Computed values

We ran r2SCAN on an O-O dimer formed by self-trapped holes (peroxide, defect charge +2) in a-InGaZnO4 (at most a few Å from an O site at E_VBM, starting coordination 4 × Zn (r = 1.89, 1.98, 2.00, 2.00 Å)) (remark: a learned potential made the glass; not checked against measurements, and a related check on crystals missed; one site in one model; the holes would rather be in the valence band) and found that its (0/2+) CTL below the CBM is 1.34 eV and its (0/2+) CTL above the VBM is -0.05 eV.

When the reaction of HF with Hf(OH)3–OHf(OH)3 (model compound for HfO2) that cleaves the Hf–O linkage in aqueous solution (with 3 extra explicit water molecules and 1 M etchant, route where the new group first attaches to the metal) is calculated with ωB97M-V/SMD//B3LYP-D4 (remark: this method missed its lab check; includes the metal's uptake of water; the metal may hold too few waters; forms with a further bridge, which can be much lower, were left out), the electronic energy of the entrance-channel complex relative to the separated-reactant asymptote is -153.6 kJ mol⁻¹, the electronic energy of TS1 (Hf–F bond formation) relative to the isolated reactants is -153.0 kJ mol⁻¹, the electronic energy of the intermediate (bond intact, new non-water ligand on the metal) relative to separated reactants is -219.5 kJ mol⁻¹, the relative electronic energy of transition state 2 (Hf-O scission and H transfer, separated reactants as zero) is -164.1 kJ mol⁻¹ and the Eel(product complex) − Eel(separated reactants) is -178.8 kJ mol⁻¹.

When the reaction N-H* + Hf(NO3)4 → N-Hf(NO3)3* + HNO3 on amorphous Si3N4, surface groups: 4.3 NH2/nm² + 4.3 NH/nm² (1.16 nm² supercell) is calculated with ωB97M-V//r2SCAN+rVV10 (remark: r2SCAN+rVV10 missed its lab check on barriers; crowded by its periodic images; its edge-sharing tetrahedra may be unusually reactive; one patch of a glass that a learned potential made; the slab has a lower form), the activation energy from the adsorbed state is 1.18 eV and the ΔETS (vs. separated reactants) is -0.79 eV.

When an interstitial O2 molecule in amorphous In-Ga-Zn oxide (In:Ga:Zn = 2:1:1) (adjacent to a void, where the charge 0 state is a triplet O2 molecule with no metal bound to either O) is calculated with HISS (remark: a learned potential made the glass; not checked against measurements, and a related check on crystals missed; one site in one model), the (2-/0) CTL below the CBM is 0.29 eV, the (-/0) CTL below the CBM is 0.51 eV and the (2-/-) CTL below the CBM is 0.07 eV.

When Al_4 on clean Ti-terminated TiN(111) (minimum-energy surface-parallel geometry) is calculated with PBEsol (remark: the slab's magnetism may be an artefact), the minimum Al–Al distance within the cluster is 2.69 angstrom, the d_min(Ti_surf) is 2.65 angstrom, the cluster charge by Bader (QTAIM) partitioning is -1.67 e, the ms of the cluster (Hirshfeld, net) is 0.0 μ_B and the cluster–support adhesion energy, E_adh (gas-phase cluster fixed in the adsorbed geometry as reference, positive for binding) is 10.61 eV.

When an O vacancy (charge +1; the missing O was bonded to 1 In and 2 Zn; nearest metals Zn at 1.7 Å, Zn at 1.9 Å, In at 2.4 Å, In at 3.4 Å and Zn at 3.6 Å) in amorphous In-Zn-O with In:Zn = 1:1 is calculated with r2SCAN (remark: not checked against measurements; a learned potential made the glass; it may ionize in a larger cell; this form is never the stable one in HSE06), the second-moment width √M2 of the full In, Ga and H ESR hyperfine envelope is 18.5 mT, the RMS field spread σB of the whole In, Ga and H EPR hyperfine pattern about its center of gravity (largest single-nucleus contribution excluded) is 14.4 mT and the unpaired-spin participation ratio relative to the cell size (about 160 atoms) is 0.054.

We ran HSE06 on a substitutional aluminum impurity complexed with a substitutional gold impurity (Al_Si–Au_Si) in silicon (charge +1, spin 1/2, about Cs symmetry, nucleus: Si with 4 Si at 2.33 to 2.36 Å, 6.17 Å from the atom with the most spin, mean of 2 alike) and found that its net spin within the atom's Voronoi cell is 0.028 electrons, its spin-up minus spin-down s occupation in the atom's PAW sphere is 0.001 electrons, its local p-channel spin population (PAW-sphere projection) is 0.011 electrons and its Nd↑ − Nd↓ in the atom's PAW sphere is 0.002 electrons.

When the gas-phase reaction Bi(SiH3)3 → Bi(SiH3)2 + SiH3 is calculated with a collision-limit estimate on CCSD(T)//PBE0-D3(BJ) (remark: not checked against measurements), the log10 of the upper-bound first-order rate constant (s⁻¹) in the high-pressure limit at 200 °C is -6.1, the log10 of the upper-bound first-order rate constant (s⁻¹) in the high-pressure limit at 300 °C is -1.9 and the log10 of the upper-bound first-order rate constant (s⁻¹) in the high-pressure limit at 400 °C is 1.1.

We ran CCSD(T) with measured sublimation enthalpies on the reaction Ru(Me-amd)2(CO)2(g) + 4 (CH3)2NNH2(g) → Ru(s) + 4 CH3NCH2(g) + 8 HCN(g) + 2 CO(g) + 11 H2(g) (Me-amd: N,N'-dimethylacetamidinate) and found that its enthalpy of reaction at 298 K is 11.20 eV.

We ran optB88-vdW on rev-vdW-DF2 geometries on an ordered monolayer of the phosphonic acid C12H11O3P (R-PO(OH)2 → RPO3H* + ½ H2, R = biphenyl-4-yl) on clean Cu(100) (coverage 5.26 molecules nm⁻², 2 per surface cell) (remark: this kind of calculation missed its lab check; such changes were mostly too negative; noisy by about 0.05 eV; a proton has passed between the heads, so the equation gives their average form) and found that its coating-induced work function change is -1.58 eV.

When the decomposition of HCOOH* to CHOH* + O* on the (110) surface of molybdenum precovered with ethylbenzene at 1.7 molecules per square nanometer (1.75 nm² cell, PhEt: ethylbenzene) is calculated with r2SCAN+rVV10//rev-vdW-DF2 (remark: the same calculation in rev-vdW-DF2 missed its lab check on clean surfaces' barriers; the search may have missed a lower arrangement of the layer; any barrier to entering the layer is left out), the transition-state energy referenced to the vapour-phase reactant is -1.40 eV.

We ran ωB97M-V//ωB97X-D3(BJ) on gaseous RuHF (name: fluorohydridoruthenium) and found that its Ru 5s contribution to the orbital occupied by the extra electron at the optimized anion geometry is 50 %, its Ru 4d contribution to the orbital occupied by the extra electron at the optimized anion geometry is 45 % and its r_rms of the extra electron's orbital in the relaxed anion is 1.8 angstrom.

We ran RPBE//r2SCAN+rVV10 on the reaction OH(surface) + 1/2 Cl2(g) → Cl(surface) + 1/2 O2(g) + 1/2 H2(g) on hydroxylated anatase TiO2(001) (4.7 terminal OH nm⁻²) after exchange of 3.1 OH nm⁻² for Cl (1.28 nm² surface cell) (remark: not checked against measurements) and found that its integral reaction energy at this coverage, averaged from zero coverage is 1.45 eV.

We ran PBEsol on r2SCAN+rVV10 geometries on the 8-formula-unit perovskite SrTiO3 cell containing 1 Al in place of Ti and 1 H on interstitial sites (lowest-energy configuration found, zero stress, space group P1, pseudocubic axes with a ≤ b ≤ c) (remark: not checked against measurements) and found that its average Born effective charge of Al along the a axis is 4.05 e, its average Born effective charge of Al along the b axis is 3.55 e, its average c-axis Born charge of aluminum is 4.13 e, its average Born effective charge of O along the a axis is -3.03 e, its average Born effective charge of O along the b axis is -2.95 e and its average c-axis Born charge of oxygen is -3.05 e.

When an N atom (bonded to 6 Ti at 2.11 to 2.16 Å; 4.2 Å into the electrode from the electrode's outer plane against the amorphous HfO2) in a stack of amorphous HfO2 and amorphous SiO2 between TiN(001) electrodes with 1.7 more O per nm² is calculated with r2SCAN (remark: one small model of the interface), the ground-state Bader charge of N is -1.84 e.

When a co-substituted B/Sc pair on two Al sites at the 180° ferroelectric domain wall parallel to (11-20) in wurtzite AlN (migration of an armchair inversion boundary held planar, one defect pair per 107 Å² of wall, overall charge 0, nonpolar parent-cell positions (0.333, 0.667, 0) and (-0.333, 0.333, -0.5)) is calculated with PBEsol on r2SCAN+rVV10 geometries (remark: not checked against measurements), the largest overall uphill energy for the domain wall to get past the defect, easier of the two directions is 1.984 eV, the overall barrier to wall passage through the defect, higher-barrier direction is 2.068 eV and the pristine-wall migration barrier for the same area of wall is 1.873 eV.

When an m-ZrO2 (-101) slab in vacuum (P21/c, 8 cation layers) (O-to-N exchange at 3:2, 1× per face per 35 Å² cell) is calculated with r2SCAN+rVV10 (remark: not checked against measurements), the mean bond length of N bound to 4 cations (inside the film) is 2.17 Å and the mean Bader charge of N bound to 4 cations (inside the film) is -1.72 e.

We ran r2SCAN on the coherent twin interface on the (111) plane in germanium [Fd-3m] (ε∥ = −2% (biaxial, in-plane, tension positive), repeat distance 36 Å) (remark: not checked against measurements; a shift away from the gap comes only from the repetition) and found that its theoretical BGN is -0.036 eV, its valence band maximum relative to that of the perfect crystal is 0.020 eV and its conduction-band-edge shift with respect to the defect-free crystal, ΔE_CBM is 0.056 eV.

We ran HSE06-D3(BJ)//r2SCAN+rVV10 on the reaction Hf* + 4 F* + 2 pyridine(g) → HfF4(py)2(g) (py = pyridine) at the added Hf atom (originally bonded to 6 F) on (100) surface of HfF4 with one extra HfF4 unit (1.52 nm² surface cell) (remark: not checked against measurements) and found that its overall ΔE per removed atom is -0.43 eV.

When the gas-phase reaction MoO(OEt)4 → MoO(OEt)3 + OEt is calculated with a collision-limit estimate on ωB97M(2)//PBE0-D3(BJ) (remark: not checked against measurements), the log10 of the upper-bound first-order rate constant (s⁻¹) in the high-pressure limit at 200 °C is -10.2, the log10 of the upper-bound first-order rate constant (s⁻¹) in the high-pressure limit at 300 °C is -4.7 and the log10 of the upper-bound first-order rate constant (s⁻¹) in the high-pressure limit at 400 °C is -0.8.

We ran HSE06 on r2SCAN+rVV10 geometries on Y,Ge-codoped polar orthorhombic (Pca2_1) ZrO2 with Y on 6.25% and Ge on 3.12% of the cation sites and compensating vacancies on 1.56% of the O sites (fully relaxed, one Zr29Y2GeO63 SQS, lowest unconstrained polarization switching pathway found for 32 f.u.) and found that its theoretical electronic band gap (at the transition state) is 5.24 eV.

We ran HSE06 on a carbon-on-silicon substitution complexed with a hydrogen interstitial (C_Si–H_i) in zinc blende SiGe (ordered alloy, ground-state structure in each charge state) (remark: not checked against measurements) and found that its relaxation volume of the defect with charge 0 is -7.7 Å^3, its biaxial strain coefficient of the formation energy, (001) plane, tensile strain positive, charge state q = 0 is 53 meV/%, its strain derivative of the defect formation energy for uniaxial stress along [110] (tensile strain positive), charge state 0, minimum over defect orientations is -27 meV/% and its strain derivative of the defect formation energy for uniaxial stress along [110] (tensile strain positive), charge state 0, maximum over defect orientations is 78 meV/%.

We ran r2SCAN on an arsenic-on-oxygen substitution (As_O) in monoclinic gallia (O site with Ga coordination number 3 and average bond distance 1.87 Å, supercell moment 1 μB for charge +2, 0 μB for charge +1, metastable atomic arrangement for charge +2) (remark: one charge is never the lowest (negative U); such values missed their lab check) and found that its Franck–Condon shift dFC in charge state +2, from the geometry of charge state +1 is 0.81 eV, its S (q = +2, from the q = +1 geometry) is 23, its effective mode energy in charge state +2, one-dimensional +2/+1 configuration coordinate is 26 meV, its Franck–Condon shift dFC in charge state +1, from the geometry of charge state +2 is 1.04 eV, its S (q = +1, from the q = +2 geometry) is 28 and its effective mode energy in charge state +1, one-dimensional +2/+1 configuration coordinate is 31 meV.

When the gas-phase ligand exchange Ru(EtCp)(dmpd) + Al(CH3)3 → Ru(dmpd)(CH3) + Al(EtCp)(CH3)2 (dmpd: 2,4-dimethylpentadienyl) is calculated with ωB97X-D3(BJ), the length of the newly formed Ru–C bond in the first product is 2.05 angstrom, the Mayer's bond order for the new ruthenium-carbon bond in the first-listed product is 0.91, the Ru Hirshfeld charge (first product) is 0.41 e, the length of the new aluminum–carbon bond in the second reaction product is 2.25 angstrom, the Al–C Mayer bond order in the second product (new bond) is 1.87 and the Al Hirshfeld charge (product 2) is 0.48 e.

When the gas-phase ion-pair formation e⁻ + BCl2(OMe) → BCl(OMe)⁺ + Cl⁻ + e⁻ is calculated with PBE0-D3(BJ)//ωB97X-D3(BJ) (remark: not checked against measurements), the thermodynamic threshold energy at 0 K is 8.23 eV.

When the reaction Rh(MeCp)(chd)* → Rh(chd)* + (MeCp)* on Rh(211) (chd: 1,3-cyclohexadiene) is calculated with r2SCAN+rVV10//rev-vdW-DF2 (remark: this method puts whole depositions too far uphill; the slab's lower magnetic state isn't used), the ΔE of reaction with adsorbates at infinite separation is -2.08 eV.

We ran rev-vdW-DF2 on CH2C* → CHC* + H* on the Si-terminated NbSi2(10-12) surface (remark: this method missed its lab check) and found that its forward barrier Ea,fwd, referenced to the adsorbed reactant is 0.73 eV.

When Li2Pt [P6/mmm] is calculated with HSE06 (remark: not checked against measurements; the lattice has imaginary phonons at 295 K in one or more functionals), the ballistic conductance per unit area across the (0001) plane is 0.861 ×10¹⁵ S/m², the ballistic conductance per unit area across the (10-10) plane is 0.336 ×10¹⁵ S/m², the ballistic conductance per unit area across the (11-20) plane is 0.326 ×10¹⁵ S/m², the ballistic conductance per unit area across the (10-11) plane is 0.722 ×10¹⁵ S/m² and the ⟨G/A⟩ in the ballistic limit, averaged over all plane normals is 0.563 ×10¹⁵ S/m².

When the gas-phase dissociative electron attachment e⁻ + YH(OEt)2 → YH(OEt)⁻ + OEt is calculated with ωB97M-V//ωB97X-D3(BJ) (remark: not checked against measurements; a structure keeps a stray imaginary mode), the thermodynamic threshold energy at 0 K is 4.14 eV.

We ran r2SCAN+rVV10 on rev-vdW-DF2 geometries on an ordered monolayer of the thiol C10H5F17S (R-SH → RS* + H*, R = 1H,1H,2H,2H-perfluorodecyl, H* on a surface anion) on adsorbate-free monoclinic HfO2(001) surface (coverage 2.53 molecules nm⁻², 2 per surface cell) (remark: not checked against measurements) and found that its ΔE_rxn per molecule (vs uncoated surface + gas, negative if favourable) is -2.70 eV.

When the reaction Si-O + HF → Si-F + H-O of one molecule with one Si-O bond in amorphous Si2N2O (lowest found in a search over such bonds) is calculated with PBE0-D3(BJ) on r2SCAN+rVV10 geometries (remark: the same calculation in r2SCAN+rVV10 missed its lab check on reaction energies; a learned potential made the glass), the ΔrE relative to the infinitely separated molecule and glass, negative if exoergic is -1.26 eV.

We ran transition-state theory on rev-vdW-DF2//r2SCAN+rVV10 (no better than guessing on published processes) on the initial uptake of tricarbonyl(1,3-cyclohexadiene)ruthenium after the inhibitor (dimethylamino)trimethylsilane (100 Pa; a full layer wherever it stays) on bare Cu(111) vs. methylated amorphous SiO2 standing in for SiOCH, σ(Si-CH3) = 2.8 nm⁻², σ(OH) = 1.4 nm⁻² (p_precursor = 10 Pa) (remark: this method missed its lab check on sticking probabilities; first steps on ideal surfaces, not a film's selectivity; one patch of a glass that a learned potential made; the limits are for a further step that takes 1 s or no time; the slab may have a lower form; this approach missed its lab check on selectivity; uptake on SiOCH may be too low) and found that its lower bound on log10 of the ratio of uptake rates, Cu(111) to SiOCH, at 150 °C is 17.1, its lower bound on log10 of the ratio of uptake rates, Cu(111) to SiOCH, at 250 °C is 11.7, its lower bound on log10 of the ratio of uptake rates, Cu(111) to SiOCH, at 350 °C is 8.0, its upper limit of log10(R_Cu(111)/R_SiOCH) for uptake at 150 °C is 47.7, its upper limit of log10(R_Cu(111)/R_SiOCH) for uptake at 250 °C is 39.7 and its upper limit of log10(R_Cu(111)/R_SiOCH) for uptake at 350 °C is 34.1.